crystal, space group, case, theory, result
CuMg2GaSe4, No. 121, -, r2SCAN meta-GGA, ρ 4.30 g/cm³; signed distance to the hull of all other phases (positive above) 30 meV atom⁻¹; atomisation energy per atom 3.53 eV atom⁻¹
BeAl2C2, No. 115, (100) facet, r2SCAN meta-GGA, γ_surf 1.83 J m-2